Computed values

inverse Heusler Fe2CoGe
functional: WC
density of states within about 0.4 eV of the Fermi level: 0.648 states/eV per atom
spin polarisation near the Fermi level: -4.72 %
largest spin moment on one atom: 2.720 μB

Fe3Ge in No. 225, Cu_Fe defect (next to 8 Fe), 8.33% Cu-doped
functional: DFT (PBEsol)
density of states within about 0.4 eV of the Fermi level: 0.917 states/eV per atom
spin polarisation near the Fermi level: -17.26 %
net spin moment of the cell: 18.32 μB
largest spin moment on one atom: 2.598 μB

ScGeTe3, I_Te defect (next to 3 Ge and 3 Sc) in a sheet, substitution level 1/12
functional: r2SCAN+SOC
density of states within about 0.4 eV of the Fermi level: 0.387 states/eV per atom

YAg2Si2 in No. 139, neutral Si_i defect, calculated in a cell of 25 atoms
functional: optB88-vdW
density of states within about 0.4 eV of the Fermi level: 0.250 states/eV per atom